ScInN2 (P4/mmm), at 1.5 GPa by GW (G₀W₀@LDA) => calculated minimum direct energy gap 1.439 eV